Calculated properties

r2SCAN+rVV10 gives CsHfSbTe in R3m, #160 an area-weighted mean surface energy from the Wulff construction of 0.43 J m⁻², an equilibrium crystal shape (ECS) flatness of 1, a crystal elongation from the Wulff construction of 1.05 and an energy of formation for a particle 5 nanometres in size of -0.735 eV atom⁻¹.
r2SCAN+rVV10 predicts that Rb2LaSb4O12F in C2/m (remark: with most of the surface rearranged) has an area-weighted mean surface energy from the Wulff construction of 0.47 J m⁻², a percentage of total facet area from the dominant form in the equilibrium morphology of 63 %, an equilibrium crystal shape (ECS) flatness of 3.55, a crystal elongation from the Wulff construction of 1.08, a Wulff shape sphericity Ψ of 0.70 and an energy of formation for a particle 5 nanometres in size of -1.985 eV atom⁻¹.
r2SCAN+rVV10 predicts that Ta2MoBAs in Cmcm, #63 has an area-weighted mean surface energy from the Wulff construction of 1.05 J m⁻², a percentage of total facet area from the dominant form in the equilibrium morphology of 70 %, an equilibrium crystal shape (ECS) flatness of 4.5, a crystal elongation from the Wulff construction of 1.11, a Wulff shape sphericity Ψ of 0.63 and an energy of formation for a particle 5 nanometres in size of -0.384 eV atom⁻¹.
DFT-r2SCAN gives the lanthanum germanide La5Ge4 in Pnma, #62 an area-weighted mean surface energy from the Wulff construction of 0.94 J m⁻², an equilibrium crystal shape (ECS) flatness of 1.06, a crystal elongation from the Wulff construction of 1, a Wulff shape sphericity Ψ of 0.96 and an energy of formation for a particle 5 nanometres in size of -0.742 eV atom⁻¹.
DFT-PBEsol gives the vanadium tungsten sulfide V5W4S in Cmcm, #63 an area-weighted mean surface energy from the Wulff construction of 2.43 J m⁻², a percentage of total facet area from the dominant form in the equilibrium morphology of 44 %, an equilibrium crystal shape (ECS) flatness of 1.71, a crystal elongation from the Wulff construction of 1.03, a Wulff shape sphericity Ψ of 0.86 and an energy of formation for a particle 5 nanometres in size of 0.002 eV atom⁻¹.
DFT-r2SCAN gives the hafnium indium boride Hf5In2B8 in P-6m2, #187 an area-weighted mean surface energy from the Wulff construction of 0.98 J m⁻², a percentage of total facet area from the dominant form in the equilibrium morphology of 74 %, an equilibrium crystal shape (ECS) flatness of 5.48, a crystal elongation from the Wulff construction of 1, a Wulff shape sphericity Ψ of 0.59 and an energy of formation for a particle 5 nanometres in size of -0.726 eV atom⁻¹.
DFT-r2SCAN gives Sc35GeN31 in P4mm an area-weighted mean surface energy from the Wulff construction of 0.97 J m⁻², a percentage of total facet area from the dominant form in the equilibrium morphology of 50 %, an equilibrium crystal shape (ECS) flatness of 2.03, a crystal elongation from the Wulff construction of 1, a Wulff shape sphericity Ψ of 0.76 and an energy of formation for a particle 5 nanometres in size of -1.900 eV atom⁻¹.
r2SCAN+rVV10 gives La27As22Te7 in C2/m, #12 an area-weighted mean surface energy from the Wulff construction of 0.53 J m⁻², a percentage of total facet area from the dominant form in the equilibrium morphology of 49 %, an equilibrium crystal shape (ECS) flatness of 2.19, a crystal elongation from the Wulff construction of 1.17, a Wulff shape sphericity Ψ of 0.74 and an energy of formation for a particle 5 nanometres in size of -1.650 eV atom⁻¹.
DFT-r2SCAN gives the gallium hafnium telluride GaHfTe in P4/nmm, #129 an area-weighted mean surface energy from the Wulff construction of 0.46 J m⁻², a percentage of total facet area from the dominant form in the equilibrium morphology of 62 %, an equilibrium crystal shape (ECS) flatness of 3.64, a crystal elongation from the Wulff construction of 1, a Wulff shape sphericity Ψ of 0.70 and an energy of formation for a particle 5 nanometres in size of -0.521 eV atom⁻¹.
DFT-r2SCAN predicts that the cadmium aluminum boride Cd3Al7B12 in P-6m2, #187 has an area-weighted mean surface energy from the Wulff construction of 0.60 J m⁻², a percentage of total facet area from the dominant form in the equilibrium morphology of 62 % and an equilibrium crystal shape (ECS) flatness of 4.64.
DFT-r2SCAN predicts that GdAlO3 perovskite in Pnma has an area-weighted mean surface energy from the Wulff construction of 1.65 J m⁻², a percentage of total facet area from the dominant form in the equilibrium morphology of 60 %, an equilibrium crystal shape (ECS) flatness of 1.05, a crystal elongation from the Wulff construction of 1.05, a Wulff shape sphericity Ψ of 0.92 and an energy of formation for a particle 5 nanometres in size of -3.441 eV atom⁻¹.
DFT-r2SCAN gives the titanium tin oxide TiSn4O6 in P-42_1c, #114 (remark: with most of the surface rearranged) an area-weighted mean surface energy from the Wulff construction of 0.43 J m⁻², a percentage of total facet area from the dominant form in the equilibrium morphology of 62 %, an equilibrium crystal shape (ECS) flatness of 1, a crystal elongation from the Wulff construction of 1.49 and an energy of formation for a particle 5 nanometres in size of -1.812 eV atom⁻¹.
DFT-r2SCAN predicts that the titanium nitride Ti19N20 in Cmmm, #65 has an area-weighted mean surface energy from the Wulff construction of 0.86 J m⁻², a percentage of total facet area from the dominant form in the equilibrium morphology of 58 %, an equilibrium crystal shape (ECS) flatness of 2.8, a crystal elongation from the Wulff construction of 1, a Wulff shape sphericity Ψ of 0.71 and an energy of formation for a particle 5 nanometres in size of -1.778 eV atom⁻¹.
DFT-r2SCAN predicts that the yttrium zirconium nitride Y17Zr20N40 in R-3m, #166 has an area-weighted mean surface energy from the Wulff construction of 1.05 J m⁻², a percentage of total facet area from the dominant form in the equilibrium morphology of 58 %, an equilibrium crystal shape (ECS) flatness of 2.25, a crystal elongation from the Wulff construction of 1, a Wulff shape sphericity Ψ of 0.76 and an energy of formation for a particle 5 nanometres in size of -1.754 eV atom⁻¹.
DFT-PBEsol gives the tantalum molybdenum arsenide TaMo13As in P4/nmm, #129 an area-weighted mean surface energy from the Wulff construction of 1.12 J m⁻², a percentage of total facet area from the dominant form in the equilibrium morphology of 74 %, an equilibrium crystal shape (ECS) flatness of 5.33, a crystal elongation from the Wulff construction of 1, a Wulff shape sphericity Ψ of 0.59 and an energy of formation for a particle 5 nanometres in size of 0.177 eV atom⁻¹.
r2SCAN+rVV10 gives Rb2Ba3RhTa3O13 in Cmcm, #63 an area-weighted mean surface energy from the Wulff construction of 0.60 J m⁻², a percentage of total facet area from the dominant form in the equilibrium morphology of 70 %, an equilibrium crystal shape (ECS) flatness of 4.22, a crystal elongation from the Wulff construction of 1.01, a Wulff shape sphericity Ψ of 0.65 and an energy of formation for a particle 5 nanometres in size of -2.834 eV atom⁻¹.
DFT-r2SCAN gives body-centered cubic Pt an area-weighted mean surface energy from the Wulff construction of 1.55 J m⁻², an equilibrium crystal shape (ECS) flatness of 1, a crystal elongation from the Wulff construction of 1, a Wulff shape sphericity Ψ of 0.97 and an energy of formation for a particle 5 nanometres in size of 0.281 eV atom⁻¹. When Pt (Fm-3m) is measured, the mean surface energy is 2.28 J/m² (polycrystal).
DFT-r2SCAN predicts that intermetallic NaTa7W6Bi2 in P4/mmm, #123 has an area-weighted mean surface energy from the Wulff construction of 0.72 J m⁻², a percentage of total facet area from the dominant form in the equilibrium morphology of 76 %, an equilibrium crystal shape (ECS) flatness of 6.27, a crystal elongation from the Wulff construction of 1, a Wulff shape sphericity Ψ of 0.55 and an energy of formation for a particle 5 nanometres in size of 0.131 eV atom⁻¹.
DFT-r2SCAN predicts that TaNbSi2Sb2 in P4mm, #99 has an area-weighted mean surface energy from the Wulff construction of 1.32 J m⁻², a percentage of total facet area from the dominant form in the equilibrium morphology of 36 %, an equilibrium crystal shape (ECS) flatness of 1.74, a crystal elongation from the Wulff construction of 1, a Wulff shape sphericity Ψ of 0.89 and an energy of formation for a particle 5 nanometres in size of -0.189 eV atom⁻¹.
DFT-PBEsol predicts that BiVO4 in P3221 has an area-weighted mean surface energy from the Wulff construction of 0.42 J m⁻², an equilibrium crystal shape (ECS) flatness of 1, a Wulff shape sphericity Ψ of 0.93 and an energy of formation for a particle 5 nanometres in size of -1.916 eV atom⁻¹.
r2SCAN+rVV10 predicts that K2NaSc4Cu5Sn5 in P3m1, #156 has an area-weighted mean surface energy from the Wulff construction of 0.37 J m⁻², a percentage of total facet area from the dominant form in the equilibrium morphology of 75 %, an equilibrium crystal shape (ECS) flatness of 5.98 and a crystal elongation from the Wulff construction of 1.
DFT-r2SCAN gives the sodium vanadium oxide NaV2O5 in P-1, #2 an area-weighted mean surface energy from the Wulff construction of 0.58 J m⁻² and an equilibrium crystal shape (ECS) flatness of 1.47.
r2SCAN+rVV10 predicts that KTa3Si6N12 in P-62m, #189 has an area-weighted mean surface energy from the Wulff construction of 0.99 J m⁻², a percentage of total facet area from the dominant form in the equilibrium morphology of 68 %, an equilibrium crystal shape (ECS) flatness of 4.06, a crystal elongation from the Wulff construction of 1, a Wulff shape sphericity Ψ of 0.66 and an energy of formation for a particle 5 nanometres in size of -1.139 eV atom⁻¹.
DFT-r2SCAN gives Cu18Au6InTe in Amm2 an area-weighted mean surface energy from the Wulff construction of 0.55 J m⁻², a percentage of total facet area from the dominant form in the equilibrium morphology of 70 %, an equilibrium crystal shape (ECS) flatness of 4.58, a crystal elongation from the Wulff construction of 1, a Wulff shape sphericity Ψ of 0.64 and an energy of formation for a particle 5 nanometres in size of 0.064 eV atom⁻¹.